diamond cubic elemental silicon, N-Zn pair (N_Si–Zn_Si), charge 0, spin 1/2, about Cs symmetry, nucleus: Zn with 3 Si at 2.39 to 2.48 Å and 1 N at 2.40 Å, part of the defect, 2.48 Å from the atom with the most spin by hybrid DFT (HSE06) (remark: the isotropic part lacks core polarization) -> isotropic ⁶⁷Zn hyperfine coupling a -26.1 MHz, axial ⁶⁷Zn hyperfine coupling b (A∥ = a + 2b) 9.92 MHz
B4 zinc monoxide, N-vacancy pair (N_O–V_O), charge +2, spin 1/2, about Cs symmetry, nucleus: Zn with 1 N at 1.94 Å and 3 O at 1.98 Å, 1.94 Å from the atom with the most spin by hybrid DFT (HSE06) (remark: the isotropic part lacks core polarization) -> isotropic ⁶⁷Zn hyperfine coupling a -23.1 MHz, axial ⁶⁷Zn hyperfine coupling b (A∥ = a + 2b) -2.25 MHz
InGaZnO4 (space group P2/m), Sn on Ga's site next to a vacancy of Ga, Ga and Zn ordered in rows, charge -1, spin 1/2, about C1 symmetry, nucleus: Zn with 4 O at 1.96 to 1.99 Å, 1.99 Å from the atom with the most spin by DD-PBE0 on HSE06 geometries (remark: this charge is never the stable one; the isotropic part lacks core polarization) -> isotropic ⁶⁷Zn hyperfine coupling a -15.8 MHz, axial ⁶⁷Zn hyperfine coupling b (A∥ = a + 2b) -1.30 MHz
monoclinic gallium sesquioxide, Zn-for-Ga substitution (Zn_Ga), charge 0, spin 1/2, on the Ga site with 4 O at a mean 1.84 Å, about Cs symmetry, nucleus: Zn with 4 O at 1.89 to 2.02 Å, part of the defect, 2.02 Å from the atom with the most spin by PBEsol on HSE06 geometries (remark: the isotropic part lacks core polarization) -> isotropic ⁶⁷Zn hyperfine coupling a -17.5 MHz, axial ⁶⁷Zn hyperfine coupling b (A∥ = a + 2b) 4.60 MHz